Mn3Sn (space group P63/mmc), spins ferromagnetic by LAK (remark: doubtful) -> volume 18 Å³ per atom